Task: estimate the rev-vdW-DF2 result for Na substituting for K in RbKMg2H6 [P4/mmm] (1 in 4) (remark: doubtful: it includes the strain energy of another functional's geometry).
Answer: substitution energy 0.56 eV

Task: estimate the SevenNet-l3i5 (machine-learned potential) result for SnCd<sub>5</sub>ZnO<sub>8</sub> [#71].
Answer: ΔH<sub>f</sub> -1.17 eV atom⁻¹

Task: estimate the r²SCAN result for Mg2GaAlIn2O8 [Cm].
Answer: cell volume per atom 11.2 Å³ per atom

Q: What does r²SCAN give for a neutral ruthenium-site vacancy in AgRuF<sub>6</sub> [#148] (32-atom cell, from the pure elements)?
A: The formation energy E<sub>f</sub> is 10.12 eV.

Task: estimate the PBEsol result for the (010) surface of GeSiN2O [Cc] (5.6 Å film).
Answer: electron affinity 4.43 eV

Task: estimate the PBEsol result for Al<sub>8</sub>IrAgCo<sub>6</sub> [#221].
Answer: ΔH<sub>f</sub> -0.53 eV atom⁻¹

Q: What does r²SCAN give for gallium replacing silicon in A15 Nb<sub>3</sub>Si (1 in 8)?
A: The cell parameter a is 5.108 Å, the average distance from the impurity site to the 12 nearest atoms is 2.894 Å and the volume change per atom is 0.556 %.

Task: estimate the PBEsol+DMFT result for the (100) surface plane of RuMnCaGe<sub>2</sub> [#119] (4.0 Å film).
Answer: maximum dynamically screened moment of a d shell in the paramagnetic state 3.592 μB and maximum instantaneous local moment of a d shell 3.724 μB